Computed values

beta-silicon carbide, Fe$_{Si}$ defect, charge state 0, 1×10²⁰ defects per cm³
functional: HSE06 (partly with r2SCAN force constants) + T-matrix and Boltzmann transport
remark: the same calculation in r2SCAN missed its lab check; may not be converged in the phonon mesh; from a small supercell, whose images affect the defect strongly
phonon thermal conductivity at 300 K with mean free paths limited to 20 nm by boundary scattering: 32.0 W m-1 K-1
phonon thermal conductivity at 300 K with mean free paths limited to 100 nm by boundary scattering: 74.7 W m-1 K-1
phonon thermal conductivity at 300 K with mean free paths limited to 1000 nm by boundary scattering: 146 W m-1 K-1